Calculated properties

MoNbSe8W2 (No. 156), N substitutional on Se (site 4 of 8), 1 in 24 by PBE+D3(BJ) -> density of states within about 0.4 eV of the Fermi energy 0.271 states/eV per atom
Ge2SbGaTe5 (P3m1) by DFT (PBE) -> density of states within about 0.4 eV of the Fermi energy 0.337 states/eV per atom
cubic dititanium carbide, neutral interstitial C, 24-atom cell by DFT (PBEsol) -> density of states within about 0.4 eV of the Fermi energy 0.513 states/eV per atom
orthorhombic copper(II) telluride, neutral vacancy on the Cu sublattice, 32-atom cell by rVV10 -> density of states within about 0.4 eV of the Fermi energy 0.481 states/eV per atom
Ag3Ir (Pm-3m) by DFT (PBEsol) -> density of states within about 0.4 eV of the Fermi energy 0.744 states/eV per atom, polarization-averaged intraband plasma energy 5.599 eV, direction-averaged ρλ 8.620 10⁻¹⁶ Ω m², mixing energy relative to Ir and Ag in the Fm-3m structure 414.3 meV atom⁻¹
Cr3MoO8 (No. 6) by BLYP -> density of states within about 0.4 eV of the Fermi energy 0.376 states/eV per atom, spin polarisation of the electronic states near the Fermi level 67.45 %, maximum local spin moment 2.492 μB
δ-hafnium mononitride, S substitutional on N, 1 in 16 by DFT (PBE) -> density of states within about 0.4 eV of the Fermi energy 0.292 states/eV per atom
Sr3CrN3 (P63/m) by DFT (PBEsol) -> density of states within about 0.4 eV of the Fermi energy 0.348 states/eV per atom
NaCl-type scandium phosphide, Si substitutional on P, 1 in 16 by DFT (PBEsol) -> density of states within about 0.4 eV of the Fermi energy 0.203 states/eV per atom
N6NbTa5 (No. 189), C substitutional on N (next to 1 Nb and 4 Ta), 16.7% C by TPSS -> density of states within about 0.4 eV of the Fermi energy 0.125 states/eV per atom
O6ReTc (No. 123), neutral vacancy on the O sublattice (next to 2 Re), 32-atom cell by DFT (PBE) -> density of states within about 0.4 eV of the Fermi energy 0.322 states/eV per atom
Li7Sn2 (No. 65), neutral Li-on-Sn antisite (next to 13 Li and 1 Sn), 36-atom cell by r2SCAN meta-GGA -> density of states within about 0.4 eV of the Fermi energy 0.191 states/eV per atom
nickel cobalt sulfide (NiCo2S4) (No. 141) by DFT-LDA -> density of states within about 0.4 eV of the Fermi energy 0.532 states/eV per atom
ordered Ta0.5Nb0.5N (No. 187), Hf substitutional on Ta, 1 in 9 by DFT (PBEsol) -> density of states within about 0.4 eV of the Fermi energy 0.225 states/eV per atom
Al2BiSb (No. 99) by PBE+D3(BJ) -> density of states within about 0.4 eV of the Fermi energy 0.226 states/eV per atom
Hf4N3 (No. 139) by DFT (PBEsol) -> density of states within about 0.4 eV of the Fermi energy 0.429 states/eV per atom
CSi3 (No. 156) by DFT (PBE) -> density of states within about 0.4 eV of the Fermi energy 0.207 states/eV per atom
GePdPt3Si3 (No. 6) by DFT (PBE) -> density of states within about 0.4 eV of the Fermi energy 0.254 states/eV per atom
AgAs4Cu3S4 (No. 6), neutral vacancy on the As sublattice (site 2 of 4), 24-atom cell by BLYP -> density of states within about 0.4 eV of the Fermi energy 0.224 states/eV per atom
MoSi3C4 (P3m1) by DFT (PBEsol) (remark: doubtful: the average over energy may be far from the value at the Fermi level itself, and can even change the other way) -> density of states within about 0.4 eV of the Fermi energy 0.311 states/eV per atom
Al6Cu2Ru (No. 164) by WC -> density of states within about 0.4 eV of the Fermi energy 0.379 states/eV per atom
Nb2WMoS8 (Cm) by PBE+D3(BJ) (remark: doubtful) -> density of states within about 0.4 eV of the Fermi energy 0.430 states/eV per atom
InP4Y3 (No. 221) by DFT (PBEsol) -> density of states within about 0.4 eV of the Fermi energy 0.232 states/eV per atom
CN3Ti4 (No. 65), neutral vacancy on the N sublattice (site 1 of 2), 32-atom cell by DFT (PBEsol) -> density of states within about 0.4 eV of the Fermi energy 0.351 states/eV per atom
MoS4Ta (No. 59) by PBE+D3(BJ) -> density of states within about 0.4 eV of the Fermi energy 0.424 states/eV per atom
AlO3Ti (No. 148), Pb substitutional on Ti, 1 in 8 by optB88-vdW -> density of states within about 0.4 eV of the Fermi energy 0.264 states/eV per atom, spin polarisation of the electronic states near the Fermi level 76.67 %, net magnetic moment of the simulation cell (spin only) 6 μB, maximum local spin moment 0.819 μB
anti-CdI2-type tantalum hemicarbide, W substitutional on Ta, 1 in 18 by DFT (PBE) -> density of states within about 0.4 eV of the Fermi energy 0.285 states/eV per atom
LiS6Ti3 (No. 164) by r2SCAN+rVV10 (remark: doubtful) -> density of states within about 0.4 eV of the Fermi energy 0.332 states/eV per atom
Ge2Sn (No. 164), neutral Ge-on-Sn antisite, 24-atom cell by DFT (PBEsol) -> density of states within about 0.4 eV of the Fermi energy 0.161 states/eV per atom
P4Ta (No. 15) by DFT (PBEsol) -> density of states within about 0.4 eV of the Fermi energy 0.340 states/eV per atom
L12 Fe3Pt, Mn substitutional on Fe, 16.7% Mn by DFT (PBEsol) -> density of states within about 0.4 eV of the Fermi energy 1.213 states/eV per atom, spin polarisation of the electronic states near the Fermi level -25.60 %, net magnetic moment of the simulation cell (spin only) 16.83 μB, maximum local spin moment 2.955 μB
CoPd3Si8 (Pmmm) by r2SCAN meta-GGA -> density of states within about 0.4 eV of the Fermi energy 0.229 states/eV per atom